When a (1 0 0) slab of As1 Ge1 Nb1 (No. 129) (film thickness 5.3 Å) is calculated with LDA (remark: doubtful: it includes the strain energy of another functional's geometry), the E_surf is 1.97 J/m2.